A (101̄0)-oriented film of As₂MnSc₆ (about 12 Å thick (on the ordered crystal's own axes)) was studied in r²SCAN, where its E_vac − E_F equals 3.00 eV.
ClSV (No. 12) was studied in DFT-LDA, where its atomic volume equals 17.1 Å3/atom.
Within HSE, Ge₄MoV (No. 67) is found to have a Debye temperature Θ_D from the average sound velocity of 538.8 K.
Within GGA-PBEsol, the (112̄0) surface plane of LiO₃Ru (No. 161) (7.5 Å film) is found to have an E_surf of 1.21 J/m².